First-principles data

LaB4N5 (space group P21), (10-2) surface by r²SCAN+rVV10 -> surface energy per unit area 0.8 J/m²